Relaxed structures from a DFT study of the aqueous cleavage of the Si-O bond of Si(CH3)(OH)2-OSi(OH)3 (a cluster model of a low-k organosilicate) by H2PO4⁻; 3 further explicit waters

They can include metastable forms and fragments. Learned potentials proposed many of the starting structures.

The reactants' complex (1 C, 16 H, 13 O, 1 P and 2 Si atoms, charge -1, singlet), relaxed in B3LYP-D4 in a continuum of water:
33
pbc="F F F"
C 0.739 2.77 2.976
Si 0.494 1.27 1.943
O 0.759 -0.088 2.83
O 1.509 1.309 0.641
O -1.056 1.24 1.371
Si -2.171 0.461 0.479
O -2.206 -1.129 0.836
O -3.666 1.073 0.748
O -1.867 0.709 -1.109
O 1.898 -1.048 -0.542
P 1.168 -2.283 -0.074
O 2.206 -3.432 0.34
O 0.263 -2.11 1.12
O 0.391 -2.959 -1.281
O 0.273 2.125 -1.752
O -1.151 -1.373 -2.7
O 1.357 -0.068 -3.06
H 0.59 3.68 2.374
H 0.022 2.788 3.811
H 1.758 2.796 3.393
H 0.627 -0.929 2.32
H 1.701 0.432 0.203
H -1.321 -1.575 0.932
H -4.081 0.911 1.608
H -1.096 1.307 -1.358
H 2.913 -3.585 -0.311
H -1.903 -1.793 -3.145
H 0.759 2.032 -0.904
H 0.694 1.439 -2.326
H -0.221 -2.351 -1.804
H -1.526 -0.65 -2.137
H 1.637 -0.447 -2.192
H 0.508 -0.521 -3.23

The products' complex (1 C, 16 H, 13 O, 1 P and 2 Si atoms, charge -1, singlet), relaxed in B3LYP-D4 in a continuum of water:
33
pbc="F F F"
C -0.628 2.153 -2.651
Si -0.593 0.721 -1.501
O -1.605 0.899 -0.21
O -1.05 -0.642 -2.28
O -0.765 -2.646 -0.48
Si -1.386 -2.465 1.03
O -2.597 -1.372 0.913
O -2.018 -3.853 1.633
O -0.224 -2.078 2.1
O 1.181 0.083 1.529
P 1.97 0.246 0.246
O 2.877 -0.883 -0.135
O 2.846 1.572 0.308
O 0.957 0.537 -0.947
O -0.512 2.095 1.926
O 1.785 -3.25 -0.755
O 1.295 3.698 0.627
H -1.639 2.302 -3.061
H -0.332 3.071 -2.118
H 0.07 2.001 -3.489
H -1.309 1.427 0.579
H -1.01 -1.463 -1.727
H -2.35 -0.51 0.496
H -2.752 -4.269 1.157
H 0.336 -1.275 1.892
H 2.091 -3.893 -0.098
H 2.298 2.41 0.425
H -0.948 2.159 2.789
H 0.127 1.332 1.972
H 2.225 -2.391 -0.507
H 0.193 -2.934 -0.569
H 0.907 3.943 -0.227
H 0.561 3.274 1.131

An intermediate (1 C, 16 H, 13 O, 1 P and 2 Si atoms, charge -1, singlet), relaxed in B3LYP-D4 in a continuum of water:
33
pbc="F F F"
C -1.224 2.803 2.209
Si -0.261 1.445 1.281
O 1.253 2.239 1.343
O -0.603 0.175 2.362
O -1.189 1.526 -0.123
Si -1.211 0.836 -1.591
O -2.442 1.624 -2.348
O -1.566 -0.771 -1.521
O 0.142 1.074 -2.481
O 2.519 -1.678 0.661
P 2.119 -0.338 -0.071
O 3.156 0.716 0.495
O 2.229 -0.479 -1.567
O 0.725 0.084 0.366
O -1.562 -2.047 1.011
O 0.443 -2.395 -2.378
O 0.669 -3.442 0.205
H -1.175 3.764 1.671
H -2.291 2.538 2.304
H -0.833 2.974 3.227
H 1.245 3.084 1.814
H -1.189 0.451 3.083
H -2.694 1.317 -3.23
H -0.892 -1.394 -1.897
H 0.946 0.556 -2.23
H 2.622 1.463 0.913
H 0.576 -3.306 -0.763
H -1.215 -1.309 1.565
H -1.688 -1.624 0.134
H 1.19 -1.761 -2.241
H 0.506 -2.703 -3.295
H 1.832 -2.421 0.513
H -0.139 -3.002 0.576
